Within DFT-PBEsol, NiPdSi (P-62m) is found to have a density of states within about 0.4 eV of the Fermi energy of 0.364 states/eV per atom, a shear modulus (VRH average) of 43.33 GPa, a C11 of 270.9 GPa, a C12 of 218.9 GPa, a C13 of 183.6 GPa and a C33 of 183.9 GPa. The point defect Co_Pt in PtRh7 (Fm-3m, cubic) (1/4 substitution) was studied in DFT-r2SCAN, where its substitution energy E_sub equals 0.29 eV. The (001) face of Ge4Ni3 (C2/m, monoclinic) (9.3 Å thick layer) was studied in DFT-r2SCAN, where its mean nearest-neighbor separation equals 2.358 angstrom, its film thickness t from the outermost nuclear positions equals 7.516 angstrom and its separation of the closest pair of atoms equals 2.302 angstrom. Within mBEEF, the point defect Mo_V (site 3 of 3) in RhTa4V3 (P4/mmm, tetragonal) (1/12 substitution) (remark: doubtful: it includes the strain energy of another functional's geometry) is found to have a substitution energy E_sub of -0.42 eV. Within DFT-HSE06, the point defect Rh_Si in SiTa2 (I4/mcm, tetragonal) (1/8 substitution) is found to have a substitution energy E_sub of 0.48 eV. Within OFR2, the point defect N_O (5-fold site) in Li3O4Ta (P2/c, monoclinic) (1/16 substitution) is found to have a largest single-site spin moment (m_max) of 0.532 μ_B. Within PBEsol+DMFT, Cr2MoN4V (P-6m2, hexagonal) is found to have a maximum PM-phase persistent d-shell moment of 0.627 μ_B and a largest instantaneous d-electron local moment of 1.983 μ_B. hexagonal NiSe was studied in vdW-DF3-opt1, where its density of states within about 0.4 eV of the Fermi energy equals 0.694 states/eV per atom. Br3CsPd (C2/m, monoclinic) was studied in PET-OMat-S (machine-learned potential) (remark: without LO-TO splitting), where its highest phonon wavenumber at q = 0 (without LO–TO splitting) equals 250 1/cm. Within DFT-r2SCAN, Si substituting for P in Na3Sr3P2Sb (P31m) (1 in 6) is found to have a cell parameter a of 7.856 angstrom, a cell parameter along the c axis of 4.673 angstrom, a ⟨d_NN⟩ (dopant site, 9-fold coordination) of 3.243 angstrom and a change in average atomic volume of 1.545 %. The neutral point defect V_Hf in Hf6N8Sc (Fm-3m, cubic) (30 atoms per supercell, pure elements as reference) was studied in rev-vdW-DF2 (remark: doubtful: it includes the strain energy of another functional's geometry), where its defect formation energy equals 5.71 eV. Within DFT-HSE06, the point defect Sc_Nb (6-fold site) in NbO5Se (P1, triclinic) (1/4 substitution) is found to have a substitution energy E_sub of 0.32 eV. The (0001) face of AuPd3Sb8 (R-3, rhombohedral) (7.5 Å thick layer) was studied in DFT (LDA) (remark: doubtful: it includes the strain energy of another functional's geometry), where its E_surf equals 1.14 J m⁻². Within MS0, the (110) face of Mo5Ta4 (I4/mmm, tetragonal) (13.6 Å thick layer) is found to have a density of states within about 0.2 eV of the Fermi energy of 0.756 states/eV per atom. The neutral point defect V_Sb (site 4 of 4) in AlGa4InSb6 (Cm, monoclinic) (periodic cell with 36 atoms) was studied in DFT-r2SCAN, where its mean radial displacement of the defect's first coordination shell (positive outward) equals -0.349 angstrom and its largest displacement of a host atom equals 1.179 angstrom. Lu5Ni2Ru4Y (I4/mmm, tetragonal) was studied in HISS, where its computed bandgap energy equals 0.00 eV.